Simulation summary

At the rev-vdW-DF2 level, Rh(CH2CHCH2)3 adsorbed on the Rh(111) surface precovered with 5.1 × 10^14 O atoms/cm² (lateral cell area: 1.57 nm²) (remark: this method missed its lab check on clean surfaces; it may split as it lands) shows a change in adsorption energy from the clean surface (positive if weaker) of -0.02 eV. At the r2SCAN+rVV10//rev-vdW-DF2 level, (CH3)2NNH2 on Ru(0001) in the presence of preadsorbed EtCp (1.9 ligands/nm²) (lateral cell area: 1.59 nm²) (remark: the same calculation in rev-vdW-DF2 missed its lab check on clean surfaces; the clean surface's cell may differ in width) shows a change in adsorption energy from the clean surface (positive if weaker) of 0.75 eV. According to optB88-vdW//rev-vdW-DF2, O adatom on Mo(110) precovered with 2.9 (CH3)3CN per nm² (lateral cell area: 1.75 nm²) (remark: the same calculation in rev-vdW-DF2 missed its lab check on clean surfaces; the clean surface's cell may differ in width) has a change in adsorption energy from the clean surface (positive if weaker) of -0.11 eV. At the RPBE//rev-vdW-DF2 level, H2 adsorbed on Al-terminated θ-CuAl2(001) precovered with 2.7 (Cp) per nm² (lateral cell area: 1.83 nm²) (remark: the same calculation in rev-vdW-DF2 missed its lab check on clean surfaces; the clean surface's cell may differ in width) shows a change in adsorption energy from the clean surface (positive if weaker) of 0.04 eV. According to optB88-vdW//rev-vdW-DF2, atomic I adsorbed on Ru/Si-terminated CsCl-type RuSi(110) precovered with 2.9 Me-amd per nm² (1.7 nm² cell, Me-amd: N,N'-dimethylacetamidinate) (remark: the same calculation in rev-vdW-DF2 missed its lab check on clean surfaces; the layer rearranges into a higher form than its reference, and a lower one may exist; the clean surface's cell may differ in width) has a change in adsorption energy from the clean surface (positive if weaker) of -0.02 eV. According to optB88-vdW//rev-vdW-DF2, Al(CH3)3 on Al/Ni-terminated NiAl(110) with 3.2 preadsorbed CH2CHCH2 per nm² (lateral cell area: 0.94 nm²) (remark: the same calculation in rev-vdW-DF2 missed its lab check on clean surfaces; it binds differently on the clean surface) has a change in adsorption energy from the clean surface (positive if weaker) of 0.25 eV. According to rev-vdW-DF2, H2 adsorbed on Ni/Si-terminated NiSi(111) precovered with 5.2 H per nm² (1.16 nm² cell) (remark: this method missed its lab check on clean surfaces; the search may have missed a lower arrangement of the layer; it binds differently on the clean surface) has a change in adsorption energy from the clean surface (positive if weaker) of -0.01 eV. At the optB88-vdW//rev-vdW-DF2 level, AlH(CH3) on Al-terminated RuAl(100) with 16.7 O atoms per nm² preadsorbed (lateral cell area: 1.07 nm²) (remark: the same calculation in rev-vdW-DF2 missed its lab check on clean surfaces; the surface itself rearranges; the layer rearranges into a lower form than its reference; an adsorbed state may be short-lived; it binds differently on the clean surface) shows a change in adsorption energy from the clean surface (positive if weaker) of -2.88 eV. According to rev-vdW-DF2, O2 adsorbed on Ir(111) precovered with 3.1 acac per nm² (1.61 nm² cell, acac: acetylacetonate) (remark: this method missed its lab check on clean surfaces; the layer rearranges into a lower form than its reference; an adsorbed state may be short-lived; the layer has a lower arrangement that the search missed; the search may have missed a lower arrangement of the layer; the clean surface's cell may differ in width) has a change in adsorption energy from the clean surface (positive if weaker) of 0.12 eV. At the rev-vdW-DF2 level, an adsorbed H atom on Co/Si-terminated CoSi(100) in the presence of preadsorbed Si (14.1 atoms nm⁻²) (lateral cell area: 1.56 nm²) (remark: this method missed its lab check on clean surfaces; the clean surface's cell may differ in width) shows a change in adsorption energy from the clean surface (positive if weaker) of -0.23 eV.